{"compound": "CoAg₂Cu₅", "space_group": "P3m1", "system": "-0.75% uniaxial strain along [1-100]", "method": "PET-OMat-S (machine-learned potential)", "strain-induced change in total energy [meV atom⁻¹]": 0.271, "applied uniaxial stress (σ > 0 for tension) [GPa]": -0.863}
{"compound": "TaNb₃N₄", "space_group": "Pmm2", "system": "+3% biaxial strain in the (001) plane", "method": "PBEsol", "strain-induced change in total energy [meV atom⁻¹]": 42.73, "direction-averaged in-plane stress σip (positive for tension) [GPa]": 20.78}
{"compound": "GaAlN₂", "space_group": "Pm", "system": "-0.75% biaxial strain in the (100) plane", "method": "PET-OMat-S+D3(BJ) (machine-learned potential)", "strain-induced change in total energy [meV atom⁻¹]": 1.883, "direction-averaged in-plane stress σip (positive for tension) [GPa]": -4.530}
{"compound": "TaNbN₂", "space_group": "Imm2", "system": "+2% uniaxial strain along [001]", "method": "AM05", "strain-induced change in total energy [meV atom⁻¹]": 6.984, "applied uniaxial stress (σ > 0 for tension) [GPa]": 10.74}